Simulation summary

tetragonal LaSc<sub>2</sub>Ni(110) (space group P4/mmm), 11.4 Å film by SevenNet-l3i5 (machine-learned potential) → E<sub>surf</sub> 0.57 J/m²
CaTaAs2 (space group R-3m) by r2SCAN → DOS within ~0.4 eV of E<sub>F</sub> 0.434 states/eV per atom
La12InSn3 (space group P4/mmm), As substituting for Sn (site 1 of 2), 1 in 6 by r2SCAN → a 5.028 Å, c lattice constant 20.10 Å, ⟨d⟩ from the doped site to its 12 NNs 3.471 Å, volume change per atom -1.525 %
triclinic Hf<sub>2</sub>Zr<sub>2</sub>C<sub>3</sub>(001) (space group P-1), 11.2 Å film by r2SCAN+SOC (remark: doubtful: it includes the strain energy of another functional's geometry) → E<sub>surf</sub> 2.17 J/m²
orthorhombic PdCuSn<sub>4</sub> (space group Fmmm), neutral Sn-on-Pd antisite, 24-atom cell, from the pure elements by r2SCAN+SOC (remark: doubtful: it includes the strain energy of another functional's geometry) → formation energy E<sub>f</sub> 2.45 eV
monoclinic CaMg<sub>5</sub>Sn<sub>6</sub>(010) (space group C2/m), 21.5 Å film by PBEsol → DOS within ~0.2 eV of E<sub>F</sub> 0.465 states/eV per atom
Cd3STe2 (space group P3m1), (11-20) surface, 8.9 Å film by HISS → calculated lowest direct band-gap energy E<sub>dir</sub> 2.519 eV
monoclinic RhCu<sub>5</sub> (space group Pm) by LDA → calculated band-gap energy 0.00 eV
rhombohedral AlSnS<sub>2</sub>(11-20) (space group R-3m), 3.5 Å film by r2SCAN → calculated band-gap energy 0.00 eV
orthorhombic MnFeGe (space group Pmmn), Os replacing Fe, 1 in 8 by r2SCAN+rVV10 → DOS within ~0.4 eV of E<sub>F</sub> 0.499 states/eV per atom, spin polarisation of the electronic states near the Fermi level -32.77 %, net spin magnetic moment per cell 43.82 μ_B, largest local magnetic moment (spin contribution) 3.543 μ_B
hexagonal Hf<sub>6</sub>RuGa<sub>2</sub> (space group P-62m), Ge replacing Ga, 1 in 6 by PBEsol → DOS within ~0.4 eV of E<sub>F</sub> 0.901 states/eV per atom
tetragonal Mg<sub>2</sub>AgInS<sub>4</sub> (space group I-42m), Bi replacing S, 5% Bi by HSE06 → calculated largest spacing between adjacent energy levels near the Fermi level 1.183 eV, calculated energy gap between occupied and unoccupied states 1.183 eV, net spin magnetic moment per cell 1 μ_B, largest local magnetic moment (spin contribution) 0.337 μ_B
tetragonal Cd<sub>2</sub>Hg<sub>2</sub>ZnS<sub>5</sub> (space group I-4m2), As replacing S (next to 2 Hg and 2 Zn), 10% As by r2SCAN → a 4.065 Å, c lattice constant 29.80 Å, ⟨d⟩ from the doped site to its 4 NNs 2.493 Å, volume change per atom 1.076 %
rhombohedral FrLuS<sub>2</sub>(11-20) (space group R-3m), 7.9 Å film by mTASK (remark: doubtful) → calculated band-gap energy 4.26 eV
hexagonal LiO(11-20) (space group P-6m2), 4.7 Å film by HSE12 → valence band maximum below the vacuum level 5.12 eV
MoRu6Al5 (space group Immm) by r2SCAN+D3(BJ) → DOS within ~0.4 eV of E<sub>F</sub> 0.486 states/eV per atom